First-principles data

C occupying an interstitial site at an asymmetric Σ = 75 grain boundary (52.2°, boundary planes (3 $\bar{4}$ 0) and (2 $\bar{1}$1 10)) in CsCl-type RuAl, number 2 of 125 candidate sites, most stable first, ranked by a machine-learned force field, solute areal density 0.75 nm⁻² / RPBE (remark: not checked against measurements) / E$_{seg}$ (vs. most stable site in bulk RuAl, negative = bound) -1.37 eV